{"formula": "freestanding (011)-oriented HfO2 thin film 8 cation layers thick, cut from the ferroelectric orthorhombic Pca2_1 phase", "case": "polar c axis, 3 NH substituting for O per face in a 37 Å² surface cell", "xc": "HSE06 on r2SCAN+rVV10 geometries", "remark": "not checked against measurements; it may have no barrier to the lower form; sensitive to the arrangement of H; only metastable; the k-mesh can miss a band edge", "electron affinity (from the bulk band edge, polarization's negative face) [eV]": 0.28}
{"formula": "α-cristobalite SiO2(101) with 4.9 single silanols per nm²", "case": "reaction In-O-H* + GaMe3 → In-O-GaMe2* + CH4 (next cycle's ligand exchange; following O-H* + InMe3 → O-InMe2* + CH4 and then O-InMe2* + H2O → O-InMe(OH)* + CH4 and then O-InMe(OH)* + H2O → O-In(OH)2* + CH4; the grafted In is bonded to one O and one OH of the surface), 1.63 nm² cell", "xc": "r2SCAN+rVV10", "remark": "the starting surface has a lower form", "change in the cell's outward dipole (after the step, with any gaseous product gone, from the surface before the step) [e Å]": -0.21}